Computed values

Formula  Space group  Functional  Result
RhAuCu2  P4/mmm  LDA  E_f 0.08 eV atom⁻¹
ScAgTiSeS3  C2/m  PET-OMAD-S (machine-learned potential)  mean atomic volume 20.5 Å³ per atom
TaW4Mo5  P4/mmm  r²SCAN  E_f -0.06 eV atom⁻¹
ordered SrPd2Ga1.5Al0.5  P-4m2  r²SCAN  near-Fermi-level density of states (DOS, window half-width ≈ 0.4 eV) 0.496 states/eV per atom